| crystal | space group | case | functional | remark | result |
|---|---|---|---|---|---|
| the gas-phase dissociative electron attachment e⁻ + MoO(OH)2 → MoO(OH)⁻ + OH | - | - | B2GP-PLYP-D3(BJ)//ωB97X-D3(BJ) | not checked against measurements; a ground state's spin is unsure | thermochemical reaction threshold ΔE(0 K) 3.42 eV |
| 4H-metallic silver | P6₃/mmc | - | r2SCAN with spin–orbit coupling + Boltzmann transport | - | phonon-limited electrical resistivity along a at 373 K 2.51 μΩ cm; phonon-limited electrical resistivity along c at 373 K 2.41 μΩ cm; phonon-limited electrical resistivity at 373 K, averaged over directions 2.47 μΩ cm |
| reaction Si(CH3)2(N(CH3)2)* → Si(CH3)(N(CH3)2)* + CH3* on Mo(110) | - | - | rev-vdW-DF2 | not checked against measurements | energy change of the surface reaction, each species adsorbed on its own -0.40 eV |
| coherently strained Ta on Mo(110) | - | 1 ML | r2SCAN+rVV10 | - | WF 4.98 eV; shortest distance between the first layer and substrate Mo atoms 2.75 Å; Bader charge per atom in the first layer 0.08 e; absolute value of the Hirshfeld-projected spin moment per atom, top layer 0.00 μB; d-band center (ε_d) of the topmost layer relative to E_F 1.09 eV |
| clean, stepped (001) surface of silicon (2×1, SB steps, rebonded edge) | - | reaction SiH3CH3(g) → SiH2CH3* + H* (dissociative adsorption) at the two atoms of the upper terrace's last dimer (bare Si and bare Si), periodic surface cell, 4.73 nm² | transition-state theory on HSE06-D3(BJ)//r2SCAN+rVV10 | r2SCAN+rVV10 missed its lab check on barriers; the steps were kept buckled, though a level form with spins is lower in some methods | log10 of the rate in s⁻¹ per unoccupied site for gas-phase reactant at 1 Torr crossing the barrier at 400 °C 3.9; log10 of the rate in s⁻¹ per unoccupied site for gas-phase reactant at 1 Torr crossing the barrier at 600 °C 3.5; log10 of the rate in s⁻¹ per unoccupied site for gas-phase reactant at 1 Torr crossing the barrier at 800 °C 3.3; log10 of the rate in s⁻¹ per unoccupied site for gas-phase reactant at 1 Torr crossing the barrier at 1000 °C 3.1 |
| dried a-SiO₂ with strained, exposed Si atoms and 1.4 free OH groups per nm² | - | surface Si atom (bonded to 3 O, and to F of the adsorbate; 1.5 Å below the adsorbate-free surface's top heavy atom) beside reacted SiF4 (split into F3Si (on O) and F (on Si)), adsorbed at a surface density of 0.69 × 10¹⁴ per cm² | HSE06 ΔSCF on r2SCAN+rVV10 geometries | its lab check passed, but had no case like this; one small patch, and a learned potential made the glass; the surface is metastable, as it has a lower form; other products may be lower | Si 2p3/2 XPS peak position on a binding-energy scale zeroed at the adsorbate-free surface's vacuum level and calibrated with one measured line 109.44 eV; silicon 2p3/2 core-electron binding energy shift (ΔCEBE) from the same level in the substrate 0.59 eV |
| aqueous [Pd(NH₃)₂(H₂O)₂]²⁺ ion | - | square-planar geometry, singlet state | ωB97M-V/SMD//B3LYP-D4 with no outer waters | - | lowest Wiberg bond order from Pd to ammonia 0.47; highest Wiberg bond order from Pd to ammonia 0.48; Wiberg bond index between palladium and the aqua ligand 0.25 |
| amorphous-phase InGaZnO₄ | - | O atom (neighbours Ga at 1.81 Å (which has 4 O), Zn at 1.93 Å (5 O), Zn at 2.01 Å (3 O); 2.6 Å from the defect) at interstitial H (charge -1; as H on metal; nearest metals Zn at 1.6 Å, Zn at 1.8 Å, Ga at 2.6 Å, Zn at 2.7 Å and In at 3.2 Å) | HSE06 on r2SCAN geometries | such values missed their lab check; a learned potential made the glass; usually not the lowest form at this charge | ¹⁷O NMR quadrupolar coupling parameter C_Q 4.79 MHz; quadrupole asymmetry parameter η 0.78 |